DFT results

the aqueous oxidation of the Si-H bond of SiH(NH₂)₂-H (a cluster model of hydrogen-rich nitride or polysilazane) by HO₂⁻ (with 3 more explicit water molecules and 1 mol dm⁻³ etchant, oxidation in more than one step, not the most favourable route found) was studied in LC-ωPBE-D3(BJ)/SMD//B3LYP-D4 (remark: this method missed its lab check), where its free energy of activation ΔG_act (25 °C, max. rise from reactants or any prior minimum) equals 94.5 kJ mol⁻¹.